DFT results

Compound  Case  Theory  Remark  Quadrupole coupling C_Q of ¹⁷O [MHz]
amorphous ternary oxide containing indium and zinc in a mole ratio of 1 to 5  O atom (bonded to 2 In and 2 Zn at 2.02 to 2.26 Å), defect-free, melt-quenched sample 2  LAK on r2SCAN geometries  such values missed their lab check; a learned potential made the glass  3.03